When the etch reaction 1/2 La2O3(s) + 3 Hacnac(g) → La(acnac)3(g) + 1.5 H2O(g) (acnac = 4-iminopent-2-en-2-olate) of bulk La2O3 in P-3m1 is calculated with r2SCAN+rVV10, the energy of the overall reaction per atom removed is 0.88 eV.
When a Ga atom (neighbours O at 1.84, 1.87, 1.92, 1.97 and 2.06 Å; nearest metal Ga at 2.76 Å; 4.27 Å from the defect) at interstitial H (charge 0; as unbonded H; nearest metals Zn at 2.4 Å, Ga at 2.6 Å, Ga at 2.7 Å, Ga at 2.7 Å and Ga at 2.8 Å) in amorphous Ga-Zn mixed oxide with a molar Ga-to-Zn ratio of 5:1 is calculated with HSE06 on r2SCAN geometries (remark: a learned potential made the glass; this method's Ga and In couplings were 30 to 70% too small in two measured radicals; the isotropic part lacks core polarization; this form is never the stable one in HSE06), the isotropic average Tr(A)/3 of the ⁶⁹Ga hyperfine tensor is 21.6 MHz, the principal ⁶⁹Ga hyperfine coupling constant of smallest magnitude is 19.9 MHz, the ⁶⁹Ga hyperfine principal value (intermediate in magnitude) is 19.9 MHz and the principal ⁶⁹Ga HFCC (largest in magnitude) is 25.0 MHz.